1. strontium titanium trioxide (space group Amm2, #38): PBEsol computed E_gap 1.99 eV [experiment: SrTiO3 (perovskite): band gap 3.2 eV (approximate value)]